DFT results

Compound, Space group, Method, Result
tetragonal TiTaReAg, #129, r²SCAN, shear modulus 94 GPa; Young's modulus 243 GPa
monoclinic Ni2O3, #12, r2SCAN+U, calculated least direct gap 1.15 eV
1T-TiSe2, -, r2SCAN+rVV10, shear modulus 25 GPa; Young's modulus 61 GPa
orthorhombic MgRe2N4, #60, r²SCAN, net magnetic moment 0.00 μB/atom